Calculated properties

We ran DFT-LDA on YNi3Ag2 (space group P6/mmm) and found that its density of electronic states g(E) within roughly 0.2 eV on either side of the Fermi level is 0.700 states/eV per atom.

When Mg2CuSi2 (space group P4/mbm) is calculated with r2SCAN+SOC, the density of electronic states g(E) within roughly 0.2 eV on either side of the Fermi level is 0.365 states/eV per atom.

When YNiGe (space group P6_3/mmc) is calculated with r²SCAN (remark: doubtful: it relaxed to a cell whose proportions differ from the given one's by over 8%), the density of electronic states g(E) within roughly 0.2 eV on either side of the Fermi level is 0.930 states/eV per atom, the Voigt–Reuss–Hill shear modulus is 37.95 GPa, the isotropic Young's modulus in the Voigt–Reuss–Hill (VRH) scheme is 101.2 GPa, the C11 is 186.2 GPa, the C12 is 98.63 GPa and the C13 is 86.16 GPa.

We ran r²SCAN on inverse perovskite La3InO (uniaxial strain ε = +1.5% along [110]) and found that its density of electronic states g(E) within roughly 0.2 eV on either side of the Fermi level is 0.594 states/eV per atom, its strain-induced change in total energy is 1.822 meV/atom and its σ (uniaxial, tension positive) is 1.437 GPa.

We ran r2SCAN+rVV10 on Nb2RuNi (space group P4/mmm) and found that its density of electronic states g(E) within roughly 0.2 eV on either side of the Fermi level is 0.846 states/eV per atom and its average Fermi velocity is 5.160 10⁵ m/s.

We ran OFR2 on Ta2WCO2 (space group Amm2) (cell parameters taken from Ta2WCN2) and found that its density of electronic states g(E) within roughly 0.2 eV on either side of the Fermi level is 0.550 states/eV per atom.

When NiAsTe (space group Pmn2_1) is calculated with TM, the density of electronic states g(E) within roughly 0.2 eV on either side of the Fermi level is 0.514 states/eV per atom.

When HfTaNb2N4 (space group P4mm) is calculated with r²SCAN, the density of electronic states g(E) within roughly 0.2 eV on either side of the Fermi level is 0.407 states/eV per atom.

When VPt2Se4Te2 (space group C2/m) is calculated with rVV10, the density of electronic states g(E) within roughly 0.2 eV on either side of the Fermi level is 0.571 states/eV per atom, the spin polarization near the Fermi level is 62.77 %, the Voigt–Reuss–Hill shear modulus is 20.71 GPa, the isotropic Young's modulus in the Voigt–Reuss–Hill (VRH) scheme is 54.29 GPa, the maximum local spin moment is 1.555 μB and the Voigt-Reuss-Hill Poisson ratio ν_VRH is 0.311.

When YCuIn (space group P6_3/mmc) (cell parameters taken from ScCuIn) is calculated with r²SCAN, the density of electronic states g(E) within roughly 0.2 eV on either side of the Fermi level is 0.536 states/eV per atom, the ħω_p (directional average) is 5.509 eV, the intraband plasma frequency ωp (E ∥ ab) is 4.381 eV, the ħω_p,c is 7.256 eV, the orientationally averaged ρλ figure of merit is 10.61 10⁻¹⁶ Ω m² and the in-plane ρλ product is 16.24 10⁻¹⁶ Ω m².

We ran r2SCAN+D3(BJ) on Al5Ge (space group Cmmm) and found that its density of electronic states g(E) within roughly 0.2 eV on either side of the Fermi level is 0.377 states/eV per atom.

We ran DFT-LDA on TiNb2V2N5 (space group P3m1) and found that its density of electronic states g(E) within roughly 0.2 eV on either side of the Fermi level is 0.343 states/eV per atom.

When V6CuAu (space group Pm-3) is calculated with r²SCAN (remark: doubtful), the density of electronic states g(E) within roughly 0.2 eV on either side of the Fermi level is 1.242 states/eV per atom.

When Ca2HfNbSb4 (space group P2/m) is calculated with r²SCAN, the density of electronic states g(E) within roughly 0.2 eV on either side of the Fermi level is 0.525 states/eV per atom.

We ran r2SCAN+D3(BJ) on iron monosulfide (space group P4/nmm) (uniaxial strain ε = -2% along [100]) and found that its density of electronic states g(E) within roughly 0.2 eV on either side of the Fermi level is 0.455 states/eV per atom, its average Fermi velocity is 3.560 10⁵ m/s, its strain-induced change in total energy is 1.502 meV/atom and its σ (uniaxial, tension positive) is -1.678 GPa.

We ran HSE on BaGa3Sn (space group I4mm) and found that its density of electronic states g(E) within roughly 0.2 eV on either side of the Fermi level is 0.221 states/eV per atom.